Simulation summary

With r2SCAN+D3(BJ), we obtain for the point defect V$_{\mathrm{Se}}$[0] (site 1 of 4) in monoclinic Ga$_{3}$In$_{5}$Se$_{4}$Te$_{4}$ (space group Cm) (48-atom supercell, elemental reference states) an E$_{f}$ of 2.54 eV. With PBEsol, we obtain for ZrNb2CrC4 (space group R3m) (remark: without LO-TO splitting) a highest optical phonon frequency at Γ of 675 cm-1. With r2SCAN, we obtain for B substituting for Te in Nb3Te (space group Pm-3n) (1 in 8) a mean density of states in a window of roughly ±0.4 eV centred on E$_{F}$ of 0.465 states/eV per atom. With HSE06, we obtain for the (010) facet of orthorhombic C$_{2}$UW (space group Pnma) (8.0 Å slab) (remark: doubtful: it includes the strain energy of another functional's geometry) a surface energy γ of 3.17 J/m². With rMS-RPBEl, we obtain for tetragonal PdRhY$_{2}$ (space group P4/mmm) a mean density of states in a window of roughly ±0.4 eV centred on E$_{F}$ of 0.554 states/eV per atom. Calculations on the point defect Hf$_{\mathrm{In}}$ in tetragonal AlInMgTe$_{4}$ (space group I$\bar{4}$) (1-in-5 replacement) with HSE06 yield a calculated maximum bandgap in the neighbourhood of the Fermi energy of 1.452 eV, a calculated energy gap between occupied and unoccupied states of 0.847 eV, a total magnetization of the cell of 1 Bohr magnetons and a largest local magnetic moment (spin contribution) of 0.618 Bohr magnetons. With HSE06, we obtain for trigonal C$_{4}$Mo$_{2}$SiZr (space group P3m1) a calculated energy gap of 0.00 eV. Calculations on the (11$\bar{2}$0) facet of hexagonal SbSc$_{2}$Se (space group P$\bar{6}$m2) (7.9 Å slab) with r2SCAN+SOC yield a calculated energy gap of 0.00 eV. With r2SCAN, we obtain for the (010) facet of monoclinic Ba$_{2}$Cu$_{2}$HfS$_{5}$ (space group C2/m) (3.9 Å slab) an E$_{vac}$ − E$_{CBM}$ of 2.58 eV. Calculations on the (001) facet of orthorhombic C$_{4}$OTi$_{5}$ (space group Immm) (15.2 Å slab) with HSE06 yield a calculated energy gap of 0.00 eV. With PBEsol, we obtain for the (11-20) surface of ZrCuSn (space group P63mc) (4.4 Å film) a mean density of states in a window of roughly ±0.2 eV centred on E$_{F}$ of 0.861 states/eV per atom. With HSE06, we obtain for a neutral Se-on-Te antisite (site 1 of 3) in Cd8SeTe7 (space group Fmm2) (32-atom cell) a calculated maximum bandgap in the neighbourhood of the Fermi energy of 1.388 eV and a calculated energy gap between occupied and unoccupied states of 1.388 eV. With MVS, we obtain for the (001) facet of cubic Al$_{5}$S$_{8}$ (space group F$\bar{4}$3m) (14.7 Å slab) a vacuum work function of 6.44 eV. Calculations on the (10-10) surface of Co3PtNi3 (space group P63/m) (11.5 Å film) with r2SCAN+rVV10 yield a surface energy γ of 2.70 J/m². Calculations on the (100) surface of CoSn2 (space group I4/mcm) (12.6 Å film) with r2SCAN yield a mean density of states in a window of roughly ±0.2 eV centred on E$_{F}$ of 0.646 states/eV per atom. With r2SCAN, we obtain for a neutral Nb vacancy (site 2 of 4) in Nb15Ru (space group Pm-3m) (32-atom cell) an average outward relaxation of the first-neighbor shell around the defect of -0.100 angstrom and a maximum host-atom displacement of 0.101 angstrom.